Computed values

Calculations on the band of the bend of SiH bonded to Cl and two Si (the higher in wavenumber of 2 such; one mode per cell) at the reacting site before the step Cl* + H* → HCl(g) (with one atom from each of two neighbouring top atoms that aren't dimerised (SiH-Cl and GeH-H); each site atom also has an outer H) on Si(001)-2×1 with all other surface sites capped by H (supercell cross-section 2.4 nm²) with DFT (PBEsol) yield a harmonic wavenumber of 714 cm-1.